First-principles data

crystal	case	method	remark	out-of-plane polar cation–anion displacement in cation layer 1 [Å]	out-of-plane polar cation–anion displacement in cation layer 2 [Å]	out-of-plane polar cation–anion displacement in cation layer 3 [Å]	out-of-plane polar cation–anion displacement in cation layer 4 [Å]	out-of-plane polar cation–anion displacement in cation layer 5 [Å]	out-of-plane polar cation–anion displacement in cation layer 6 [Å]
short-circuited Pt(001)/PbTiO3(001)/Pt(001) capacitor with a tetragonal P4mm film	17 cation planes thick, ending in TiO2, at -3% biaxial strain, fcc Pt strained to fit the film, abrupt single-domain model, planes counted from the interface that the polarization points away from	r2SCAN+rVV10	not checked against measurements	0.45	0.72	0.50	0.73	0.51	0.73